Task: estimate the r²SCAN result for MgZnLa4N4 in Cmmm, No. 65 (remark: doubtful: the cell and its end members may not have kept one structure).
Answer: energy relative to the composition-weighted average of MgLa2N2 and ZnLa2N2 in their I4/mmm forms 9.711 meV atom⁻¹